Calculated properties

When SiO2 (amorphous) is measured, the electron affinity is 0.9 eV (300 K, approximate). Calculations on the (110) surface plane of orthorhombic SiO2 [C222_1] (film thickness 4.4 Å) with HSE06@PBE yield an E_vac − E_CBM of 2.27 eV.

Calculations on the (11-20) surface plane of rhombohedral InGaPAs [R3m] (film thickness 6.1 Å) with HSE yield an E_vac − E_CBM of 4.57 eV.

Experiment gives InP (F-43m) an electron affinity of 4.4 eV (300 K). With GGA-PBE, we obtain for the (10-10) surface of wurtzite InP [P63mc] (14.6 Å film) an E_vac − E_CBM of 4.30 eV.

With HSE06@PBE, we obtain for the (11-20) surface of InAlO3 [R3c] (10.3 Å film) an E_vac − E_CBM of 4.47 eV.

With LDA, we obtain for a freestanding sheet of rhombohedral BiSbSeTe2 [R3m] (N = 3 layers) (remark: doubtful) an E_vac − E_CBM of 4.57 eV.

Calculations on the (11-20) surface plane of trigonal Al2NP [P3m1] (film thickness 5.2 Å) with LDA yield an E_vac − E_CBM of 4.17 eV.

Calculations on the (110) surface of zinc-blende BP [F-43m] (8.0 Å film) with PBE+D3(BJ) yield an E_vac − E_CBM of 5.13 eV.

With GGA-PBEsol, we obtain for the (010) surface of AlBN2 [Pmc21] (10.0 Å film) an E_vac − E_CBM of 3.25 eV.

Calculations on the (010) surface plane of monoclinic Zn3S2Se [Cc] (film thickness 17.2 Å) with PBE+D3 yield an E_vac − E_CBM of 3.55 eV.

Calculations on the (100) surface plane of orthorhombic KLaHf2O6 [Imm2] (film thickness 8.8 Å) with GGA-PBEsol (remark: doubtful: the cells may differ in a second way, such as a distortion that only some of them made, so their differences needn't come from the stated change) yield an E_vac − E_CBM of 2.40 eV.

With GGA-PBE, we obtain for the (11-20) surface of InGaS3 [R3c] (9.7 Å film) an E_vac − E_CBM of 5.48 eV.

With PBE0@PBE, we obtain for the (010) surface plane of orthorhombic GeSi5 [Imm2] (5.8-Å-thick slab passivated with hydrogen) an E_vac − E_CBM of 2.64 eV.

With PBE0@PBE, we obtain for a freestanding sheet of 2H-PbI2 (1L) an E_vac − E_CBM of 3.27 eV.

With PBE+D3, we obtain for the (110) surface plane of orthorhombic ordered Sn0.5Si0.5O2 [C222_1] (film thickness 10.2 Å) an E_vac − E_CBM of 6.11 eV.

Calculations on a sheet of GaTe [R3m] (1 layer) with LDA yield an E_vac − E_CBM of 3.97 eV.

Calculations on the (110) surface plane of tetragonal Li2ClF [P4/mmm] (film thickness 16.5 Å) with HSE06+D3(BJ) yield an E_vac − E_CBM of 1.03 eV.